Calculated properties

α-In₂Se₃-type Ga₂Se₃ bilayer with AbBcA BaCcB stacking and the fourfold-coordinated cations of both layers away from the interface, stacking listed bottom to top, anions in uppercase by rev-vdW-DF2 (remark: not checked against measurements) -> Δφ (electrostatic potential in vacuum, above minus below) 54.2 mV, rigid-layer shear (C) mode frequency 13.2 cm-1, LB mode frequency (rigid-layer approximation) 22.8 cm-1, site-averaged interlayer electrostatic potential difference φ_upper − φ_lower 51.6 mV
a bilayer of WSSe (Se-W-S from the bottom) on WSe2 midway between AbA BaB and AbA CbC stacking, sites lettered from the bottom, anions in capitals, strained to a common lattice by optB86b-vdW (remark: not checked against measurements) -> Δφ (electrostatic potential in vacuum, above minus below) -712.6 mV
a parallel bilayer of HfS2 on GaS in AbbA AbC stacking, sites lettered from the bottom, anions in capitals, strained to a common lattice by optB86b-vdW (remark: not checked against measurements) -> Δφ (electrostatic potential in vacuum, above minus below) -130.2 mV
bilayer of MoSSe (Se-Mo-S from the bottom) on MoSe2 midway between AbA BcB and AbA CaC stacking, stacking sequence read from the bottom up, capital letters denote anions, lattice-matched by strain by optB86b-vdW (remark: not checked against measurements) -> Δφ (electrostatic potential in vacuum, above minus below) -742.0 mV
a parallel bilayer of PtSe2 on GaSe in AbbA CaB stacking, sites lettered from the bottom, anions in capitals, strained to a common lattice by optB86b-vdW (remark: not checked against measurements) -> Δφ (electrostatic potential in vacuum, above minus below) -115.1 mV, rigid-layer shear (C) mode frequency 14.6 cm-1, LB mode frequency (rigid-layer approximation) 25.4 cm-1
AbC AcB-stacked antiparallel bilayer PtSe₂, under +2% biaxial strain, stacking listed bottom to top, anions in uppercase by rev-vdW-DF2 (remark: not checked against measurements) -> Δφ (electrostatic potential in vacuum, above minus below) 84.0 mV, rigid-layer shear (C) mode frequency 18.5 cm-1, LB mode frequency (rigid-layer approximation) 29.3 cm-1, site-averaged interlayer electrostatic potential difference φ_upper − φ_lower 70.5 mV
bilayer of GaSe-type Ga2SSe (Se-Ga-Ga-S from the bottom) on H-MoTe2 in AbA AccA stacking, stacking sequence read from the bottom up, capital letters denote anions, lattice-matched by strain by HSE06-D3(BJ) on r2SCAN+rVV10 geometries (remark: not checked against measurements) -> Δφ (electrostatic potential in vacuum, above minus below) -200.7 mV
a parallel bilayer of ZrSe2 on GaSe in AbbA CaB stacking, sites lettered from the bottom, anions in capitals, strained to a common lattice by optB86b-vdW (remark: not checked against measurements) -> Δφ (electrostatic potential in vacuum, above minus below) 12.9 mV, rigid-layer shear (C) mode frequency 11.3 cm-1, LB mode frequency (rigid-layer approximation) 27.5 cm-1